Calculated properties

Crystal, Case, Theory, Result
the reactant complex of the gas-phase ligand exchange HfH2I2 + SiH4 → HfH3I + SiH3I, singlet, ωB97X-D3(BJ), d(Si–I) for the bond formed by the reaction 4.77 Å; Mayer bond order of the new Si–I bond made by the reaction 0.00
protonolysis reaction SiHI(CH₃)₂(g) + HI(g) → SiHI₂CH₃(g) + CH₄(g), -, ωB97X-D3(BJ), "d(Si–I) of the new bond in the first product 2.42 Å; MBO(Si–I) for the new bond in the first product 1.16; q_Si (Hirshfeld, product 1) 0.27 e; length of the newly formed H–C bond in the second product 1.10 Å; Mayer's bond order for the new hydrogen-carbon bond in the second-listed product 1.00"